Q: What does DFT (PBEsol) give for NiPdCoMn (space group Pmm2)?
A: The maximum distance from Ni to its first-shell neighbors is 2.674 angstrom.

Task: estimate the PET-MAD-S 1.6 (machine-learned potential) result for SnSi3 (space group P3m1).
Answer: elastic stiffness coefficient c44 33.76 GPa, VRH Poisson's ratio 0.260, calculated Vickers hardness (empirical relation) 6.165 GPa, longitudinal acoustic velocity (polycrystalline average) 5.935 km s⁻¹, transverse elastic wave velocity in the polycrystal 3.379 km s⁻¹ and Debye temperature from elastic constants 390.1 K